1. hydroxylated rutile SnO2(110), with 4.7 terminal OH and 4.7 bridging OH per nm², band of the O-H stretch of hydrogen-bonded OH bonded to two Sn (6 modes per cell), cell covering 1.3 square nanometres: r2SCAN+rVV10 (remark: such values missed their lab check in r2SCAN+rVV10) harmonic vibrational frequency of the band's lowest mode 2919 cm-1, ν̃_harm of the band's highest-wavenumber component 2954 cm-1
2. dehydrated a-SiO<sub>2</sub> (strained, exposed Si sites, 1.4 free OH nm⁻²), C atom (in C4H13N2Si; bonded to 3 H and N; one of 4 alike) of reacted SiH(NMe2)3 (split into C4H13N2Si (on O) and C2H6N (on Si)), areal coverage of 0.69 per square nanometer: PBEsol ΔSCF on r2SCAN+rVV10 geometries (remark: its lab check passed, but had no case like this; one small patch, and a learned potential made the glass; the surface is metastable, as it has a lower form; other products may be lower) binding energy E<sub>b</sub> of the carbon 1s level with respect to the vacuum level of the surface without adsorbates (calibrated to one measured line) 291.27 eV
3. Cu<sub>4</sub>Lu<sub>3</sub>Ge<sub>4</sub> in #71, r2SCAN-relaxed structure, a < b < c: r²SCAN G/A (ballistic) across (001) 0.189 ×10¹⁵ S/m², G/A (ballistic) across (100) 0.299 ×10¹⁵ S/m², G/A (ballistic) across (010) 0.227 ×10¹⁵ S/m², G/A (ballistic) across (110) 0.295 ×10¹⁵ S/m², G/A (ballistic) across (101) 0.294 ×10¹⁵ S/m², G/A (ballistic) across (011) 0.231 ×10¹⁵ S/m²
4. P42/nmc-phase HfO<sub>2</sub> with 3.12% Al and 3.12% Gd cation substitution, compensated by vacancies on 1.56% of the O sites, stress-free, Hf<sub>30</sub>AlGdO<sub>63</sub> SQS supercell, one configuration: LDA (remark: not checked against measurements; the tetragonal cell is distorted, and is tetragonal only on average) pseudocubic lattice parameter, shortest axis 5.021 Å, pseudocubic lattice parameter b<sub>pc</sub>, with a<sub>pc</sub> ≤ b<sub>pc</sub> ≤ c<sub>pc</sub> 5.028 Å, longest pseudocubic lattice constant 5.120 Å